Calculated properties

[r2SCAN meta-GGA] Ti4VMn [C2/m]: shortest Ti–V bond length = 2.65 Å, shortest Ti–Mn bond length = 2.73 Å
[r²SCAN+rVV10] C14H38N8NiO12 [P-1]: shortest N–Ni bond length = 2.08 Å
[r²SCAN+U] MgVSi2O6 [C2/c]: shortest Si–O bond length = 1.59 Å, shortest Mg–O bond length = 2.02 Å, shortest V–O bond length = 2.13 Å
[r2SCAN meta-GGA] BaCrCoP2 [I-4m2]: shortest Co–P bond length = 2.30 Å, shortest Cr–P bond length = 2.30 Å, shortest Ba–P bond length = 3.38 Å
[r²SCAN+U] LiTiP2O7 [P21]: shortest P–O bond length = 1.51 Å, shortest Li–O bond length = 1.95 Å, shortest Ti–O bond length = 1.96 Å
[r²SCAN+rVV10] Cs2AgGdCl6 [Fm-3m]: shortest Gd–Cl bond length = 2.65 Å, shortest Ag–Cl bond length = 2.69 Å, shortest Cs–Cl bond length = 3.78 Å
[r2SCAN meta-GGA] La12Co5Ge [Immm]: shortest La–Co bond length = 2.52 Å, shortest La–Ge bond length = 3.45 Å
[r2SCAN meta-GGA] Ca2Rh2InSn3 [Cm]: shortest Rh–Sn bond length = 2.70 Å, shortest Rh–In bond length = 2.76 Å, shortest Ca–Rh bond length = 2.98 Å